{"formula": "cubic boron nitride (BN)", "sg": "F4̄3m, #216", "case": "N monovacancy (V(N)), net magnetization 0 μB (q = +1), 1 μB (q = 0)", "xc": "HISS", "remark": "such values missed their lab check", "reorganization energy in charge state +1, from the optimized geometry of charge state 0 [eV]": 1.16, "SHR in charge state +1, from the geometry of charge state 0": 13, "ħω_eff, charge state q = +1, along the +1/0 configuration coordinate [meV]": 82, "reorganization energy in charge state 0, from the optimized geometry of charge state +1 [eV]": 0.73, "SHR in charge state 0, from the geometry of charge state +1": 9.2, "ħω_eff, charge state q = 0, along the +1/0 configuration coordinate [meV]": 70}
{"formula": "monoclinic HfO2", "sg": "P21/c", "case": "vacancy of O next to a vacancy of O, on the O site with 4 Hf neighbours at a mean 2.20 Å and the O site with 4 Hf neighbours at a mean 2.20 Å, net spin 0 μB at charge 0 and 1 μB at charge -1, in a metastable form at charge 0", "xc": "HSE06", "remark": "such values missed their lab check", "reorganization energy in charge state 0, from the optimized geometry of charge state -1 [eV]": 0.72, "SHR in charge state 0, from the geometry of charge state -1": 21, "ħω_eff, charge state q = 0, along the 0/-1 configuration coordinate [meV]": 25, "reorganization energy in charge state -1, from the optimized geometry of charge state 0 [eV]": 0.68, "SHR in charge state -1, from the geometry of charge state 0": 20, "ħω_eff, charge state q = -1, along the 0/-1 configuration coordinate [meV]": 25}
{"formula": "ZB gallium arsenide", "case": "Au at the Ga position (Au(Ga)), net magnetization 1 μB (q = -1), 0 μB (q = -2)", "xc": "r²SCAN", "remark": "such values missed their lab check", "reorganization energy in charge state -1, from the optimized geometry of charge state -2 [eV]": 0.10, "SHR in charge state -1, from the geometry of charge state -2": 7.2, "ħω_eff, charge state q = -1, along the -1/-2 configuration coordinate [meV]": 12, "reorganization energy in charge state -2, from the optimized geometry of charge state -1 [eV]": 0.10, "SHR in charge state -2, from the geometry of charge state -1": 7.4, "ħω_eff, charge state q = -2, along the -1/-2 configuration coordinate [meV]": 12}
{"formula": "β-gallium oxide", "case": "vacancy-N pair (V(Ga)–N(O)), with the Ga site 4-coordinated by O (⟨d⟩ = 1.84 Å) and the O site 3-coordinated by Ga (⟨d⟩ = 1.87 Å), net spin moment 1 μ_B at q = +1, 2 μ_B at q = 0, q = +1 metastable", "xc": "HSE06", "remark": "it has rearranged away from the named sites; the same atoms are lower as another defect; one charge is never the lowest (negative U); from an extrapolated curve; such values missed their lab check", "reorganization energy in charge state 0, from the optimized geometry of charge state +1 [eV]": 3.99}
{"formula": "α-quartz silica", "sg": "P3₂21, #154", "case": "Ge-Al pair (Ge(Si)–Al(Si)), net magnetization 1 μB (q = 0), 0 μB (q = -1)", "xc": "r²SCAN", "remark": "from an extrapolated curve; such values missed their lab check", "reorganization energy in charge state 0, from the optimized geometry of charge state -1 [eV]": 0.55, "SHR in charge state 0, from the geometry of charge state -1": 9.4}
{"formula": "4H-SiC", "sg": "P63mc", "case": "S on C's site next to a vacancy of C, on the hexagonal site of C and the quasi-cubic site of C, net spin 1 μB at charge +3 and 0 μB at charge +2", "xc": "HISS", "remark": "the pair isn't bound at some charges; such values missed their lab check", "reorganization energy in charge state +3, from the optimized geometry of charge state +2 [eV]": 0.66, "SHR in charge state +3, from the geometry of charge state +2": 14, "ħω_eff, charge state q = +3, along the +3/+2 configuration coordinate [meV]": 42, "reorganization energy in charge state +2, from the optimized geometry of charge state +3 [eV]": 0.65, "SHR in charge state +2, from the geometry of charge state +3": 13, "ħω_eff, charge state q = +2, along the +3/+2 configuration coordinate [meV]": 44}
{"formula": "wurtzite AlN", "sg": "P63mc", "case": "S on N's site, net spin 0 μB at charge +1 and 1 μB at charge 0", "xc": "HSE06", "remark": "from an extrapolated curve; such values missed their lab check", "reorganization energy in charge state 0, from the optimized geometry of charge state +1 [eV]": 1.23, "SHR in charge state 0, from the geometry of charge state +1": 21}
{"formula": "beta-Si3N4", "sg": "P63/m", "case": "B on Si's site next to Si on N's site, on the N site with 3 Si neighbours at a mean 1.73 Å, net spin 1 μB at charge -1 and 0 μB at charge -2, in a metastable form at charge -2", "xc": "r²SCAN", "remark": "one charge is never the lowest (negative U); the same atoms are lower as another defect; such values missed their lab check", "reorganization energy in charge state -1, from the optimized geometry of charge state -2 [eV]": 0.70, "SHR in charge state -1, from the geometry of charge state -2": 9.2, "ħω_eff, charge state q = -1, along the -1/-2 configuration coordinate [meV]": 65, "reorganization energy in charge state -2, from the optimized geometry of charge state -1 [eV]": 0.69, "SHR in charge state -2, from the geometry of charge state -1": 9.1, "ħω_eff, charge state q = -2, along the -1/-2 configuration coordinate [meV]": 65}
{"formula": "zinc-blende GaP", "sg": "F-43m", "case": "Os on Ga's site, net spin 1 μB at charge 0 and 2 μB at charge -1", "xc": "r²SCAN", "remark": "the spin is unsure; such values missed their lab check", "reorganization energy in charge state 0, from the optimized geometry of charge state -1 [eV]": 0.16, "SHR in charge state 0, from the geometry of charge state -1": 8.4, "ħω_eff, charge state q = 0, along the 0/-1 configuration coordinate [meV]": 17, "reorganization energy in charge state -1, from the optimized geometry of charge state 0 [eV]": 0.16, "SHR in charge state -1, from the geometry of charge state 0": 8.2, "ħω_eff, charge state q = -1, along the 0/-1 configuration coordinate [meV]": 17}
{"formula": "rock-salt magnesium oxide", "case": "N at the O position (N(O)), net magnetization 1 μB (q = +4), 0 μB (q = +3)", "xc": "DD-r2SCAN", "remark": "it has rearranged away from the named sites; an unsure charge correction; such values missed their lab check", "reorganization energy in charge state +4, from the optimized geometry of charge state +3 [eV]": 1.75, "SHR in charge state +4, from the geometry of charge state +3": 23, "ħω_eff, charge state q = +4, along the +4/+3 configuration coordinate [meV]": 73, "reorganization energy in charge state +3, from the optimized geometry of charge state +4 [eV]": 1.78, "SHR in charge state +3, from the geometry of charge state +4": 26, "ħω_eff, charge state q = +3, along the +4/+3 configuration coordinate [meV]": 65}
{"formula": "c-silicon", "case": "Te-Sn pair (Te(Si)–Sn(Si)), net magnetization 0 μB (q = +2), 1 μB (q = +1)", "xc": "DD-r2SCAN", "remark": "such values missed their lab check", "reorganization energy in charge state +2, from the optimized geometry of charge state +1 [eV]": 0.04, "SHR in charge state +2, from the geometry of charge state +1": 2.2, "ħω_eff, charge state q = +2, along the +2/+1 configuration coordinate [meV]": 19, "reorganization energy in charge state +1, from the optimized geometry of charge state +2 [eV]": 0.03, "SHR in charge state +1, from the geometry of charge state +2": 2.0, "ħω_eff, charge state q = +1, along the +2/+1 configuration coordinate [meV]": 17}
{"formula": "rutile TiO2", "sg": "P42/mnm", "case": "Os on Ti's site, net spin 1 μB at charge -1 and 0 μB at charge -2", "xc": "HISS", "remark": "the spin is unsure; a lower electronic state was found; depends on the cell's size; such values missed their lab check", "reorganization energy in charge state -1, from the optimized geometry of charge state -2 [eV]": 0.65, "SHR in charge state -1, from the geometry of charge state -2": 18, "ħω_eff, charge state q = -1, along the -1/-2 configuration coordinate [meV]": 25, "reorganization energy in charge state -2, from the optimized geometry of charge state -1 [eV]": 0.53, "SHR in charge state -2, from the geometry of charge state -1": 14, "ħω_eff, charge state q = -2, along the -1/-2 configuration coordinate [meV]": 25}
{"formula": "zinc-blende GaSb", "sg": "F-43m", "case": "Ba on Ga's site", "xc": "r2SCAN+rVV10 with HSE06 band edges", "remark": "an unsure finite-size correction; not converged with the cell's size; a charge may not be stable; unreliable, as a larger cell changes the relaxation energy greatly; this method missed its lab check on levels", "lattice relaxation energy for electron capture by the 0 charge state [eV]": 0.31, "avg. phonon energy (e⁻ capture at q = 0) [meV]": 14}
{"formula": "alpha-quartz germanium dioxide", "case": "F at the O position (F(O)), net magnetization 0 μB (q = +1), 1 μB (q = 0)", "xc": "HISS", "remark": "one charge is never the lowest (negative U); from an extrapolated curve; such values missed their lab check", "reorganization energy in charge state 0, from the optimized geometry of charge state +1 [eV]": 2.18}
{"formula": "Cu2O", "sg": "Pn-3m", "case": "Cl on O's site, net spin 1 μB at charge 0 and 0 μB at charge -1, in a metastable form at charge 0", "xc": "HSE06", "remark": "it has rearranged away from the named sites; one charge is never the lowest (negative U); such values missed their lab check", "reorganization energy in charge state 0, from the optimized geometry of charge state -1 [eV]": 0.27, "reorganization energy in charge state -1, from the optimized geometry of charge state 0 [eV]": 0.22}
{"formula": "diamond-cubic germanium", "sg": "Fd3̄m, #227", "case": "N-C pair (N(Ge)–C(Ge)), net magnetization 1 μB (q = 0), 0 μB (q = -1)", "xc": "r²SCAN", "remark": "such values missed their lab check", "reorganization energy in charge state 0, from the optimized geometry of charge state -1 [eV]": 0.08, "SHR in charge state 0, from the geometry of charge state -1": 4.3, "ħω_eff, charge state q = 0, along the 0/-1 configuration coordinate [meV]": 20, "reorganization energy in charge state -1, from the optimized geometry of charge state 0 [eV]": 0.09, "SHR in charge state -1, from the geometry of charge state 0": 4.4, "ħω_eff, charge state q = -1, along the 0/-1 configuration coordinate [meV]": 20}